r²SCAN gives trigonal Mg2Hf4CN (P-3m1, #164) an ε_1 at 633 nm of -3.0 and an optical dielectric constant (imaginary part, 633 nm) of 16.
r²SCAN gives tetragonal Sr4CaAu5 (P4/mmm, #123) an ε_1 at 633 nm of -4.3 and an optical dielectric constant (imaginary part, 633 nm) of 4.6.